Simulation summary

compound, space group, theory, result
Sr2CaUO6, P21/c, DFT-r2SCAN, ρ 5.98 g/cm^3; energy relative to competing phases -18 meV per atom; cohesive energy 6.21 eV per atom
Mg6Ir, Cmcm, DFT-r2SCAN, ρ 3.97 g/cm^3; energy relative to competing phases 42 meV per atom; cohesive energy 2.68 eV per atom; Fermi-level density of states 0.44 per eV per atom
Mn7InN2, P4/mmm, DFT-r2SCAN, ρ 6.72 g/cm^3; energy relative to competing phases 1 meV per atom; cohesive energy 3.78 eV per atom; Fermi-level density of states 0.53 per eV per atom
Mg2CdS3, C2/m, r²SCAN+rVV10, ρ 3.88 g/cm^3; energy relative to competing phases 34 meV per atom; cohesive energy 3.72 eV per atom
Pt7Cd, Fm-3m, DFT-r2SCAN, ρ 19.65 g/cm^3; energy relative to competing phases -15 meV per atom; cohesive energy 5.25 eV per atom; Fermi-level density of states 1.22 per eV per atom
Rb2Cu2ThSe4, C2/m, DFT-r2SCAN, ρ 5.73 g/cm^3; energy relative to competing phases 0 meV per atom; cohesive energy 4.13 eV per atom
Zr8Nb7InC16, P-1, DFT-r2SCAN, ρ 7.16 g/cm^3; energy relative to competing phases 112 meV per atom; cohesive energy 7.40 eV per atom; Fermi-level density of states 0.25 per eV per atom
Sr15MgNb8O24N8, Cm, DFT-r2SCAN, ρ 5.20 g/cm^3; energy relative to competing phases 36 meV per atom; cohesive energy 5.98 eV per atom